At the r²SCAN-D4/SMD//B3LYP-D4 level, the aqueous cleavage of the Si-Si bond of Si(SiH3)3-SiH3 (a cluster model of silicon) by HF (3 further explicit waters, etchant at 1 mol/L, associative path) (remark: this method missed its lab check) shows a Gibbs energy barrier at 25 °C (largest rise from the reactants or any minimum reached first) of 146.5 kJ/mol and a log10 of the Eyring rate per bond in s⁻¹ (25 °C, 1 mol/L of etchant) of -12.9.
At the PBE0-D3(BJ)/SMD//B3LYP-D4 level, the aqueous cleavage of the Si-O bond of SiH2(OSiH3)-OSiH3 (a cluster model of hydrogen silsesquioxane) by water (helped by H3PO4) (extra explicit waters: 3, etchant: 1 M, mechanism: direct (no adduct), path: alternative to the lowest found) (remark: this method missed its lab check) shows a Gibbs energy barrier at 25 °C (largest rise from the reactants or any minimum reached first) of 75.8 kJ/mol.